Simulation summary

Task: estimate the DFT-LDA result for ordered Zr0.5Ti0.5Si in Pmn21 ((001) in-plane biaxial strain of -1.2%).
Answer: mean density of states in a window of roughly ±0.2 eV centred on E_F 0.300 states/eV per atom

Task: estimate the DFT-LDA result for Cr2OSI2 in Pmm2.
Answer: maximum atom-resolved spin moment 3.234 Bohr magnetons

Task: estimate the DFT (PBE) result for Li2VCrO4 (lithium vanadium chromium oxide) in C2/m (under uniaxial strain of +1.5% in the [001] direction).
Answer: net magnetization 0.00 μB/atom

Q: What does rev-vdW-DF2 give for WHfTe4 (tungsten hafnium telluride) in P-6m2?
A: The cell volume per atom is 27.5 Å³ per atom.

Q: What does DFT (PBEsol) give for PbCd6HgSe8 in Pm?
A: The a-axis lattice constant is 7.519 Å, the cell length b is 4.341 Å, the unit cell dimension c is 14.45 Å, the crystal density is 6.036 g/cc, the mean nearest-neighbour distance is 2.653 Å and the conventional-cell β is 90.26 deg.

Task: estimate the DFT-LDA result for rock-salt GeC in Fm-3m (+3% biaxial strain in the (001) plane).
Answer: mean density of states in a window of roughly ±0.2 eV centred on E_F 0.446 states/eV per atom, Fermi velocity averaged over the Fermi surface 6.791 10⁵ m/s, strain energy 18.52 meV atom⁻¹ and avg. in-plane stress (+ = tension) 9.221 GPa

Q: What does SevenNet-l3i5 (machine-learned potential) give for HfSn2GeO8 in Pm?
A: The lowest optical phonon frequency at Γ (imaginary shown as negative) is 36.99 cm⁻¹.

Q: What does DFT-LDA give for PbTiCSn in Pmm2 (at 2 GPa)?
A: The cell volume per atom is 20.7 Å³ per atom.